DFT results

PBEsol run on Nb2AlC MAX phase (11-20) surface, 6.2-Å-thick slab finished: nearest-neighbor distance averaged over all atoms = 2.246 Å, z_max − z_min of the slab's atomic positions = 4.548 Å, minimum interatomic distance = 2.042 Å
EAM (force field) run on orthorhombic CuAl5 [Cmmm, No. 65] (remark: without LO-TO splitting) finished: highest Γ-point phonon frequency = 407 cm^-1
LDA run on orthorhombic Hg4SeTe3 [Pmm2, No. 25] finished: cell volume per atom = 32 Å^3/atom
r²SCAN run on tetragonal SrFe2As2 [I4/mmm, No. 139], point defect Va_{Sr}^×, 25-site supercell, all Δμ = 0 relative to the elemental phases (remark: doubtful: it includes the strain energy of another functional's geometry) finished: formation enthalpy = 1.9 eV
PBEsol run on delafossite PtCoO2 (11-20) surface, 4.2-Å-thick slab finished: surface energy σ = 1.9 J/m2
r²SCAN run on orthorhombic In3P2Sb [Imm2, No. 44] finished: cell parameter a = 4.322 Å, b-axis lattice constant = 12.98 Å, c lattice constant = 6.117 Å, ρ_calc = 5.113 g/cc, nearest-neighbor distance averaged over all atoms = 2.600 Å, mean interatomic distance between antimony and its 4 nearest neighbouring atoms = 2.800 Å
PBE run on Al2Pd3 [I4/mmm], neutral O interstitial, 25-atom cell, Al-rich finished: formation enthalpy = -1.5 eV
PBE run on TaWSe4, nanosheet finished: work function = 5.3 eV
PET-OMat-S (machine-learned potential) run on hexagonal HfWFe4 [P63mc, No. 186] finished: GH = 66.65 GPa, polycrystalline Young's modulus (Hill) = 173.4 GPa, stiffness matrix element C11 = 229.4 GPa, stiffness matrix element C12 = 83.61 GPa, stiffness matrix element C13 = 106.4 GPa, stiffness matrix element C33 = 258.9 GPa
PBE+D3(BJ) run on monoclinic ZrSnS2Se2 [Pm, No. 6], nanosheet, layer count 1 finished: density of states within about 0.2 eV of the Fermi energy = 0.179 states/eV per atom
r²SCAN run on monoclinic Hf5CP3N [Cm, No. 8] finished: ρ_calc = 10.69 g/cc, nearest-neighbor distance averaged over all atoms = 2.327 Å, cell parameter a = 10.92 Å, b-axis lattice constant = 5.012 Å, c lattice constant = 7.904 Å, angle between the a and c axes of the conventional cell = 133.4 °
PBEsol run on orthorhombic Ti2Pt2AlAs [Pmn21, No. 31], point defect Al_{Ti}^× (next to 2 Al, 3 As, 6 Pt and 4 Ti), 24-site supercell, all Δμ = 0 relative to the elemental phases finished: formation enthalpy = 2.0 eV
HSEsol run on tetragonal Pb2ZrTiO6 [P4mm, No. 99] finished: theoretical band gap = 3.7 eV
PBEsol run on rhombohedral CdZnSeTe [R3m, No. 160], point defect Se_{Te}^×, 28-site supercell, all Δμ = 0 relative to the elemental phases finished: formation enthalpy = -0.4 eV
LAK run on wolframite NiWO4 (001) surface, 5.0-Å-thick slab (remark: doubtful: it includes the strain energy of another functional's geometry) finished: surface energy σ = 1.2 J/m2
PBEsol run on L12 PdAu3 [Pm-3m] (remark: doubtful: it includes the strain energy of another functional's geometry) finished: ΔE_mix vs. Fm-3m Pd and Fm-3m Au = -76.38 meV atom⁻¹